Simulation summary

With PBEsol, we obtain for Nb_3 on single-layer MoTe$_{2}$ (lowest-energy geometry found, no chemical reaction with the support) (remark: the same calculation in r2SCAN+rVV10 missed its lab check; the program warned about an electronic state) a binding energy per atom relative to free atoms (positive = bound) of 4.59 eV. With PBEsol, we obtain for the In_5 cluster on α-cristobalite SiO$_{2}$(101) (2.4 OSiMe3/nm², 2.4 OH/nm²) (lowest-energy geometry found, no chemical reaction with the support) (remark: the same calculation in r2SCAN+rVV10 missed its lab check; may include a change of the surface itself; an atom lies within the surface; rests on an intact structure that is metastable against reacting with the surface) a binding energy per atom relative to free atoms (positive = bound) of 1.56 eV and a fragmentation energy, N → 3 + 2 atoms, both fragments adsorbed of 2.53 eV.